Simulation summary

Q: What does r2SCAN, for the best-conducting or the mean polarisation give for C3 N2 Zr8 in R3̄m (remark: above a zero of ε1 at 1.52 eV that is too damped to count)?
A: The lowest plasmon resonance energy (max-conductivity or avg. polarization) is 16.64 eV.

Task: estimate the r2SCAN+rVV10, for the best-conducting or the mean polarisation result for ScHf2N3 in C2/m.
Answer: lowest plasmon resonance energy (max-conductivity or avg. polarization) 2.85 eV

Q: What does r2SCAN+rVV10, for the best-conducting or the mean polarisation give for Ta4 W1 in I4/m (remark: above a zero of ε1 at 1.95 eV that is too damped to count)?
A: The lowest plasmon resonance energy (max-conductivity or avg. polarization) is 23.17 eV.

Task: estimate the r2SCAN, for the best-conducting or the mean polarisation result for Sr2Cu15Zn2 in R-3m (remark: above a zero of ε1 at 7.11 eV that is too damped to count).
Answer: lowest plasmon resonance energy (max-conductivity or avg. polarization) 10.00 eV

Q: What does r2SCAN, for the best-conducting or the mean polarisation give for Li1 O4 Sc3 in Pm3̄m?
A: The lowest plasmon resonance energy (max-conductivity or avg. polarization) is 3.06 eV.

Task: estimate the r2SCAN+rVV10, for the best-conducting or the mean polarisation result for Pd3 Se2 in R32 (wavelength: 550, thickness: 10) (remark: above a zero of ε1 at 0.48 eV that is too damped to count).
Answer: lowest plasmon resonance energy (max-conductivity or avg. polarization) 17.05 eV

Task: estimate the r2SCAN, for the best-conducting or the mean polarisation result for MgTi4O8 in F-43m (remark: above a zero of ε1 at 0.16 eV that is too damped to count).
Answer: lowest plasmon resonance energy (max-conductivity or avg. polarization) 1.61 eV

Q: What does r2SCAN, for the best-conducting or the mean polarisation give for Mo1 W4 in I4/m (remark: above a zero of ε1 at 1.47 eV that is too damped to count)?
A: The lowest plasmon resonance energy (max-conductivity or avg. polarization) is 10.47 eV.

Task: estimate the r2SCAN, for the best-conducting or the mean polarisation result for V10Ge3Si3 in Fmm2 (remark: above a zero of ε1 at 4.27 eV that is too damped to count).
Answer: lowest plasmon resonance energy (max-conductivity or avg. polarization) 20.50 eV

Task: estimate the r2SCAN+rVV10, for the best-conducting or the mean polarisation result for Bi5 Mn1 Nd3 in P6₃/mcm (remark: above a zero of ε1 at 2.16 eV that is too damped to count).
Answer: lowest plasmon resonance energy (max-conductivity or avg. polarization) 14.47 eV

Task: estimate the r2SCAN, for the best-conducting or the mean polarisation result for Ge1 Hf2 Ni1 in P2₁/m (remark: above a zero of ε1 at 2.08 eV that is too damped to count).
Answer: lowest plasmon resonance energy (max-conductivity or avg. polarization) 17.70 eV

Task: estimate the r2SCAN+rVV10, for the best-conducting or the mean polarisation result for NdFe2Al in Pmma (remark: above a zero of ε1 at 0.60 eV that is too damped to count).
Answer: lowest plasmon resonance energy (max-conductivity or avg. polarization) 13.88 eV

Task: estimate the r2SCAN+rVV10, for the best-conducting or the mean polarisation result for Ni2 Si1 Sr1 in P6₃/mmc.
Answer: lowest plasmon resonance energy (max-conductivity or avg. polarization) 4.14 eV

Task: estimate the r2SCAN, for the best-conducting or the mean polarisation result for Pt2 Sb3 Tl1 in Pm.
Answer: lowest plasmon resonance energy (max-conductivity or avg. polarization) 15.70 eV

Task: estimate the r2SCAN, for the best-conducting or the mean polarisation result for Al3 Cu2 in P3̄m1 (remark: above a zero of ε1 at 1.27 eV that is too damped to count).
Answer: lowest plasmon resonance energy (max-conductivity or avg. polarization) 16.37 eV

Q: What does r2SCAN+rVV10, for the best-conducting or the mean polarisation give for Ge1 La4 Te3 in Pm3̄m (remark: above a zero of ε1 at 1.32 eV that is too damped to count)?
A: The lowest plasmon resonance energy (max-conductivity or avg. polarization) is 10.87 eV.

Q: What does r2SCAN, for the best-conducting or the mean polarisation give for Sb1 Sc2 Se1 in Pmmn (remark: above a zero of ε1 at 0.95 eV that is too damped to count)?
A: The lowest plasmon resonance energy (max-conductivity or avg. polarization) is 17.20 eV.

Q: What does r2SCAN+rVV10, for the best-conducting or the mean polarisation give for Mo13 Ti3 in C2/m (remark: above a zero of ε1 at 2.17 eV that is too damped to count)?
A: The lowest plasmon resonance energy (max-conductivity or avg. polarization) is 11.20 eV.

Task: estimate the r2SCAN+rVV10, for the best-conducting or the mean polarisation result for Co2 Ho1 Si2 in I4/mmm (remark: above a zero of ε1 at 1.93 eV that is too damped to count).
Answer: lowest plasmon resonance energy (max-conductivity or avg. polarization) 17.55 eV

Task: estimate the r2SCAN, for the best-conducting or the mean polarisation result for Ti6CN in P-31c (remark: above a zero of ε1 at 0.16 eV that is too damped to count).
Answer: lowest plasmon resonance energy (max-conductivity or avg. polarization) 17.30 eV

Q: What does r2SCAN, for the best-conducting or the mean polarisation give for SrPtSn3 in I4mm (wavelength: 827, thickness: 10) (remark: above a zero of ε1 at 1.79 eV that is too damped to count)?
A: The lowest plasmon resonance energy (max-conductivity or avg. polarization) is 12.31 eV.

Task: estimate the r2SCAN, for the best-conducting or the mean polarisation result for Pt3 Si1 Sr3 in Pmmn (remark: above a zero of ε1 at 1.28 eV that is too damped to count).
Answer: lowest plasmon resonance energy (max-conductivity or avg. polarization) 8.39 eV

Q: What does r2SCAN, for the best-conducting or the mean polarisation give for Pd7Te in Fm-3m (remark: above a zero of ε1 at 0.76 eV that is too damped to count)?
A: The lowest plasmon resonance energy (max-conductivity or avg. polarization) is 20.56 eV.

Q: What does r2SCAN, for the best-conducting or the mean polarisation give for Ta3 Ti1 in Fm3̄m (remark: above a zero of ε1 at 2.08 eV that is too damped to count)?
A: The lowest plasmon resonance energy (max-conductivity or avg. polarization) is 13.82 eV.